Calculated properties

| Formula | Space group | Functional | Heat of formation [eV atom⁻¹] |
|---|---|---|---|
| LaYSc2O6 | Cm, #8 | MACE-MPA-0 (machine-learned potential) | -3.59 |
| Fe3Co3IrIn | Pmmm, #47 | SevenNet-l3i5 (machine-learned potential) | 0.02 |